homogeneous gas-phase protolytic reaction between SiCl(CH3)3 and PH3 producing CH3SiCl(CH3)PH2 and CH4 by r²SCAN-D4//ωB97X-D3(BJ) (remark: the same calculation in ωB97M-V missed its lab check on activation energies) => activation enthalpy at 298 K (from separated reactants, singlet path) 249.7 kJ/mol
vapor-phase ligand metathesis of TaH3I2 with SiH4 giving TaH4I and SiH3I by ωB97M-V//ωB97X-D3(BJ) (remark: not checked against measurements; the saddle lies below the separated products) => activation enthalpy at 298 K (from separated reactants, singlet path) 53.7 kJ/mol
the gas-phase ligand exchange MoO(CH3)3Cl + Al(CH3)3 → MoO(CH3)4 + Al(CH3)2Cl by PBE0-D3(BJ)//ωB97X-D3(BJ) (remark: not checked against measurements; the saddle lies below the separated products; a lower saddle may exist) => activation enthalpy at 298 K (from separated reactants, singlet path) -26.9 kJ/mol
vapor-phase ligand metathesis of InHCl2 with SiH4 giving InH2Cl and SiH3Cl by PW6B95-D3(BJ)//ωB97X-D3(BJ) (remark: not checked against measurements) => activation enthalpy at 298 K (from separated reactants, singlet path) 73.0 kJ/mol
vapor-phase ligand metathesis of Ga(CH3)3 with SiCl(CH3)3 giving Ga(CH3)2Cl and Si(CH3)4 by PW6B95-D3(BJ)//ωB97X-D3(BJ) (remark: not checked against measurements) => activation enthalpy at 298 K (from separated reactants, singlet path) 119.3 kJ/mol
reaction SiBr4(g) + SiH2Cl2(g) → SiHCl2SiBr3(g) + HBr(g) by PBE0-D3(BJ)//ωB97X-D3(BJ) (remark: not checked against measurements) => activation enthalpy at 298 K (from separated reactants, singlet path) 231.7 kJ/mol
the gas-phase protolysis CrO2Cl2 + H2O2 → CrO2(OOH)Cl + HCl by PW6B95-D3(BJ)//ωB97X-D3(BJ) (remark: the same calculation in ωB97M-V missed its lab check on activation energies) => activation enthalpy at 298 K (from separated reactants, singlet path) 70.4 kJ/mol
protonolysis reaction RuCl4 + HN(CH3)2 → Ru(N(CH3)2)Cl3 + HCl in the gas phase by CCSD(T)//ωB97X-D3(BJ) (remark: the same calculation in ωB97M-V missed its lab check on activation energies; a ground state's spin is unsure; its basis overbinds saddles with such heavy atoms, so the barrier is probably too low) => activation enthalpy at 298 K (from separated reactants, singlet path) -1.4 kJ/mol
homogeneous gas-phase protolytic reaction between MoOCl4 and PH3 producing MoO(PH2)Cl3 and HCl by ωB97M-V//ωB97X-D3(BJ) (remark: this method missed its lab check on activation energies) => activation enthalpy at 298 K (from separated reactants, singlet path) 58.0 kJ/mol
homogeneous gas-phase protolytic reaction between Mo(NH2)2Cl3 and NH3 producing Mo(NH2)3Cl2 and HCl by ωB97M-V//ωB97X-D3(BJ) (remark: this method missed its lab check on activation energies; the saddle lies below the separated products) => activation enthalpy at 298 K (from separated reactants, doublet path) 3.0 kJ/mol
vapor-phase ligand metathesis of Sn(CH3)4 with BH3 giving SnH(CH3)3 and BH2CH3 by PBE0-D3(BJ)//ωB97X-D3(BJ) (remark: not checked against measurements) => activation enthalpy at 298 K (from separated reactants, singlet path) 4.7 kJ/mol
the gas-phase abstraction Ta(CH3)3Cl2 + Br → Ta(CH2)(CH3)2Cl2 + HBr by PW6B95-D3(BJ)//ωB97X-D3(BJ) (remark: the same calculation in ωB97M-V missed its lab check on activation energies; the saddle lies below the separated products) => activation enthalpy at 298 K (from separated reactants, doublet path) 31.0 kJ/mol
gas-phase protolysis MgCp2 + CH3OH → Mg(CH3O)Cp + CpH by PBE0-D3(BJ)//ωB97X-D3(BJ) (remark: the same calculation in ωB97M-V missed its lab check on activation energies; the saddle lies below the separated products) => activation enthalpy at 298 K (from separated reactants, singlet path) 10.9 kJ/mol
gas-phase abstraction Sc(Me-amd)Cp2 + H → Sc(CH3NC(CH3)NCH2)Cp2 + H2, Me-amd: N,N'-dimethylacetamidinate by PBE0-D3(BJ)//ωB97X-D3(BJ) (remark: the same calculation in ωB97M-V missed its lab check on activation energies) => activation enthalpy at 298 K (from separated reactants, doublet path) -7.8 kJ/mol
homogeneous gas-phase protolytic reaction between RuClF4 and HCl producing RuCl2F3 and HF by r²SCAN-D4//ωB97X-D3(BJ) (remark: the same calculation in ωB97M-V missed its lab check on activation energies; the saddle lies below the separated products) => activation enthalpy at 298 K (from separated reactants, quartet path) -50.4 kJ/mol
homogeneous gas-phase protolytic reaction between AlH(CH3)I and HI producing AlHI2 and CH4 by CCSD(T)//ωB97X-D3(BJ) (remark: the same calculation in ωB97M-V missed its lab check on activation energies; its basis overbinds saddles with such heavy atoms, so the barrier is probably too low) => activation enthalpy at 298 K (from separated reactants, singlet path) 17.2 kJ/mol
vapor-phase ligand metathesis of WH2F4 with SiH4 giving WH3F3 and SiH3F by r²SCAN-D4//ωB97X-D3(BJ) (remark: not checked against measurements; a structure keeps a stray imaginary mode) => activation enthalpy at 298 K (from separated reactants, singlet path) 21.1 kJ/mol
gas-phase protolysis Cu(acac)2 + (CH3)2NNH2 → Cu(CH3N(CH3)NH)(acac) + Hacac, Hacac: acetylacetone (enol), acac: acetylacetonate by PBE0-D3(BJ)//ωB97X-D3(BJ) (remark: the same calculation in ωB97M-V missed its lab check on activation energies; the saddle lies below the separated products) => activation enthalpy at 298 K (from separated reactants, doublet path) 34.4 kJ/mol
the gas-phase ligand exchange Cu(dmap)2 + AlCl3 → Cu(dmap)Cl + Al(dmap)Cl2, dmap: 1-dimethylamino-2-propoxide by PW6B95-D3(BJ)//ωB97X-D3(BJ) (remark: not checked against measurements) => activation enthalpy at 298 K (from separated reactants, doublet path) -126.8 kJ/mol
homogeneous gas-phase protolytic reaction between Sn(CH3)3Cl and HCl producing Sn(CH3)2Cl2 and CH4 by r²SCAN-D4//ωB97X-D3(BJ) (remark: the same calculation in ωB97M-V missed its lab check on activation energies) => activation enthalpy at 298 K (from separated reactants, singlet path) 58.3 kJ/mol
vapor-phase ligand metathesis of WOF4 with SiCl(CH3)3 giving WOClF3 and SiF(CH3)3 by r²SCAN-D4//ωB97X-D3(BJ) (remark: not checked against measurements) => activation enthalpy at 298 K (from separated reactants, singlet path) 57.1 kJ/mol
RuH2(PF3)3 + CH3CH2I → RuH2(C2H5)I(PF3)3 (gas phase, oxidative addition) by r²SCAN-D4//ωB97X-D3(BJ) (remark: the same calculation in ωB97M-V missed its lab check on activation energies; backside and radical paths weren't searched) => activation enthalpy at 298 K (from separated reactants, singlet path) 52.7 kJ/mol
homogeneous gas-phase protolytic reaction between SiHCl3 and CH3SH producing SiCl3SCH3 and H2 by r²SCAN-D4//ωB97X-D3(BJ) (remark: the same calculation in ωB97M-V missed its lab check on activation energies) => activation enthalpy at 298 K (from separated reactants, singlet path) 156.1 kJ/mol
RhH(CO)3 + HF → RhH2F(CO)3 (gas phase, oxidative addition) by ωB97M-V//ωB97X-D3(BJ) (remark: this method missed its lab check on activation energies) => activation enthalpy at 298 K (from separated reactants, singlet path) 132.8 kJ/mol
homogeneous gas-phase protolytic reaction between GaF2I and HI producing GaFI2 and HF by CCSD(T)//ωB97X-D3(BJ) (remark: the same calculation in ωB97M-V missed its lab check on activation energies; its basis overbinds saddles with such heavy atoms, so the barrier is probably too low) => activation enthalpy at 298 K (from separated reactants, singlet path) -16.4 kJ/mol
the gas-phase protolysis WCl6 + H2O2 → W(OOH)Cl5 + HCl by PW6B95-D3(BJ)//ωB97X-D3(BJ) (ωB97X-V for some structures) (remark: the same calculation in ωB97M-V missed its lab check on activation energies) => activation enthalpy at 298 K (from separated reactants, singlet path) 79.9 kJ/mol
homogeneous gas-phase protolytic reaction between MoCl4 and H2O2 producing Mo(OOH)Cl3 and HCl by PBE0-D3(BJ)//ωB97X-D3(BJ) (remark: the same calculation in ωB97M-V missed its lab check on activation energies) => activation enthalpy at 298 K (from separated reactants, triplet path) 1.9 kJ/mol
gas-phase protolysis MoH2Cp2 + H2O2 → MoH(OOH)Cp2 + H2 by r²SCAN-D4//ωB97X-D3(BJ) (remark: the same calculation in ωB97M-V missed its lab check on activation energies) => activation enthalpy at 298 K (from separated reactants, singlet path) 166.3 kJ/mol
gas-phase abstraction Rh(C2H4)2(acac) + O → Rh(CH3C(O)CHC(CH2)O)(C2H4)2 + OH, acac: acetylacetonate by PBE0-D3(BJ)//ωB97X-D3(BJ) (remark: the same calculation in ωB97M-V missed its lab check on activation energies) => activation enthalpy at 298 K (from separated reactants, triplet path) -3.5 kJ/mol
homogeneous gas-phase protolytic reaction between RuF5 and HCOOH producing Ru(HCOO)F4 and HF by PW6B95-D3(BJ)//ωB97X-D3(BJ) (remark: the same calculation in ωB97M-V missed its lab check on activation energies) => activation enthalpy at 298 K (from separated reactants, quartet path) -55.1 kJ/mol
homogeneous gas-phase protolytic reaction between W(NH2)3Cl2 and NH3 producing W(NH2)4Cl and HCl by PBE0-D3(BJ)//ωB97X-D3(BJ) (remark: the same calculation in ωB97M-V missed its lab check on activation energies; the saddle lies below the separated products; strong spin-orbit coupling is left out) => activation enthalpy at 298 K (from separated reactants, doublet path) 16.2 kJ/mol
gas-phase protolysis Ru(C2H5)Cp(CO)2 + PH3 → Ru(PH2)Cp(CO)2 + C2H6 by r²SCAN-D4//ωB97X-D3(BJ) (remark: the same calculation in ωB97M-V missed its lab check on activation energies; part of the path wasn't followed, so the barrier may be higher) => activation enthalpy at 298 K (from separated reactants, singlet path) 166.9 kJ/mol